Task: estimate the r2SCAN result for Zr₄RuAlC₂ in P6̄m2, hexagonal.
Answer: lattice parameter along the a axis 3.281 Å and length of lattice vector c 14.12 Å

Task: estimate the r2SCAN result for CdSn4Te5 in I4/mmm.
Answer: lattice parameter along the a axis 4.474 Å and length of lattice vector c 31.42 Å